DFT results

Within r2SCAN meta-GGA, NiAl (CsCl prototype), Σ5 (310)[001] symmetric tilt GB, Mg on Ni site (Ni-site substitution at the site of greatest compression, GB area per solute 0.78 nm²) (remark: not checked against measurements) is found to have a segregation energy from substitutional solution in the NiAl bulk (negative when the solute is bound) of 0.02 eV.